Q: What does optB88-vdW//rev-vdW-DF2 give for the reaction HCOOH* → HCO* + OH* on Ir(111) precovered with 1.9 hfac per nm² (1.61 nm² cell, hfac: hexafluoroacetylacetonate) (remark: the same calculation in rev-vdW-DF2 missed its lab check on clean surfaces' barriers; the layer rearranges into a higher form than its reference, and a lower one may exist)?
A: The reverse activation barrier from the separately adsorbed products is 0.35 eV.

Task: estimate the r2SCAN+rVV10//rev-vdW-DF2 result for the reaction Si3H8* → SiH3SiH2* + SiH3* on Ni-terminated δ-Ni2Si(100) (axes b < a < c) precovered with 5.7 Cl per nm² (slab cell with a surface area of 1.05 nm²) (remark: the same calculation in rev-vdW-DF2 missed its lab check on clean surfaces' barriers; the layer rearranges into a higher form than its reference, and a lower one may exist; an adsorbate has partly split; only an estimate, as no saddle converged).
Answer: reverse activation barrier from the separately adsorbed products 2.60 eV

Q: What does rev-vdW-DF2 give for SiH4* dissociation to SiH3* and H* on the Co/Si-terminated CoSi(100) surface at a preadsorbed CO coverage of 3.4 nm⁻² (slab cell with a surface area of 1.17 nm²) (remark: this method missed its lab check on clean surfaces' barriers)?
A: The reverse activation barrier from the separately adsorbed products is 0.51 eV and the energy of the transition state relative to the gas-phase reactant is -1.02 eV.

Q: What does r2SCAN+rVV10//rev-vdW-DF2 give for the reaction Al(CH3)* → Al* + CH3* on Al-terminated Al3Ti(110) precovered with 10.7 C per nm² (1.4 nm² cell) (remark: the same calculation in rev-vdW-DF2 missed its lab check on clean surfaces' barriers; the surface itself rearranges; the layer rearranges into a lower form than its reference; the layer has a lower arrangement that the search missed; the saddle has no imaginary mode on a rigid slab; may include a further rebuilding of the surface)?
A: The reverse activation barrier from the separately adsorbed products is 0.83 eV.

Task: estimate the RPBE//rev-vdW-DF2 result for AlH(CH3)2* → AlH(CH3)* + CH3* over NiAl(110) terminated by Al and Ni, Cl precoverage 7.5 nm⁻² (slab cell with a surface area of 0.94 nm²).
Answer: reverse activation barrier from the separately adsorbed products 0.82 eV, energy of the transition state relative to the gas-phase reactant -0.08 eV and energy of the transition state less that on the clean surface, both relative to the gas 0.45 eV

Q: What does optB88-vdW//rev-vdW-DF2 give for the reaction SiHCl3* → SiHCl2* + Cl* on Si-terminated tetragonal WSi2(112) precovered with 4.8 CH3 per nm² (slab cell with a surface area of 1.24 nm²) (remark: the same calculation in rev-vdW-DF2 missed its lab check on clean surfaces' barriers; the surface itself rearranges; the layer rearranges into a higher form than its reference, and a lower one may exist; the barrier may be too high, as the path starts above the reactants' lowest state)?
A: The reverse activation barrier from the separately adsorbed products is 1.36 eV.

Q: What does rev-vdW-DF2 give for the elementary step HCOOH* → CHOH* + O* on Cl-covered Ru(0001) with 5.9 preadsorbed Cl atoms per nm² (slab cell with a surface area of 1.02 nm²) (remark: this method missed its lab check on clean surfaces' barriers; an adsorbed state may be short-lived)?
A: The reverse activation barrier from the separately adsorbed products is 0.91 eV.

Task: estimate the rev-vdW-DF2 result for the reaction H2* + I* → HI* + H* on Al-terminated Al3Ta(110) precovered with 6.5 I per nm² (slab cell with a surface area of 1.4 nm²) (remark: this method missed its lab check on clean surfaces' barriers; the surface itself rearranges; the layer rearranges into a lower form than its reference; the layer has a lower arrangement that the search missed; the layer rearranges into a higher form than its reference, and a lower one may exist; only an estimate, as no saddle converged).
Answer: reverse activation barrier from the separately adsorbed products 1.11 eV